First-principles data

Si diffusion along the Σ11 (332)[1-10] symmetric tilt grain boundary in bcc Mo by RPBE (remark: the same calculation in r2SCAN missed its lab check) → energy of the substitutional Si above the most stable state of Si there 0.00 eV, energy of the pair of substitutional Si and a vacancy on Mo sites above the most stable state of Si there 1.19 eV, energy of the Si interstitial or interstitialcy above the most stable state of Si there 0.58 eV